{"compound": "hydroxyl-terminated wurtzite ZnO(0001) with bridging OH at a surface density of 5.6 nm⁻²", "system": "surface Zn atom (bonded to 4 O; 1.3 Å below the adsorbate-free surface's top heavy atom) beside intact adsorbed trisilylamine, coverage 0.92 × 10¹⁴ cm⁻²", "method": "HSE06 ΔSCF on r2SCAN+rVV10 geometries", "remark": "its lab check passed, but had no case like this; the slab has an unscreened polarization field; the slab's own field lowers the top's lines by roughly 0.2 eV against the substrate's; at best metastable, as a reacted form is lower; a bond of the surface opens", "core-level Zn 2p3/2 binding-energy shift (relative to the substrate's own line) [eV]": 0.29}